First-principles data

[HSE06, on the structure from r²SCAN+U] orthorhombic Sr₃Fe₂O₅ (Immm): electronic contribution to the dielectric constant = 4.39
[r²SCAN+rVV10] Rb2HgSnTe4 (I-42m): modulus of rigidity = 12 GPa, elastic modulus = 30 GPa
[r²SCAN+rVV10] orthorhombic La₃SnS₆ (Cmc2₁): V/N = 27 Å3/atom
[a learned potential, Reuss's bound at 300 K, on a structure that the potential relaxed and DFT didn't] Ti2Ni3Cu3 (R32): Reuss-averaged bulk modulus BR at 300 K (ML potential) = 153.6 GPa